Simulation summary

| Crystal | Symmetry | Method | Shear elastic modulus [GPa] | Young's modulus (Y) [GPa] | Poisson's ratio σ | Density [g/cc] | Bulk modulus [GPa] | Universal anisotropy index A^U | measured |
|---|---|---|---|---|---|---|---|---|---|
| Y4Sb3As | Cmmm | r2SCAN+rVV10 | 44.4 | 110 | 0.24 | 5.85 | 69.4 | 0.92 | - |
| Sr4SbAs2 | I-42d | r2SCAN+rVV10 | 18.8 | 48.5 | 0.29 | 4.67 | 39.0 | 0.99 | - |
| ZrCoCuAl | F-43m | r2SCAN | 69.4 | 179 | 0.29 | 6.82 | 140 | 0.21 | - |
| Mo2Ni6P3 | Pmmn | r2SCAN | 82.3 | 221 | 0.35 | 8.36 | 239 | 0.52 | Mo2Ni6P3 (orthorhombic): density 7.63 g/cm³ (directly measured density) |
| Zr2Ti3Ru | R-3m | r2SCAN | 48.9 | 131 | 0.34 | 6.49 | 134 | 0.28 | - |
| Fe2Ni9Au | P4/mmm | r2SCAN | 93.2 | 243 | 0.30 | 10.2 | 206 | 0.80 | - |
| Mn4CrS8 | R-3m | r2SCAN | 38.4 | 95.0 | 0.24 | 3.67 | 59.2 | 0.10 | - |
| MgGa2Se4 | P-42m | r2SCAN+rVV10 | 22.1 | 57.1 | 0.29 | 4.56 | 44.4 | 1.5 | - |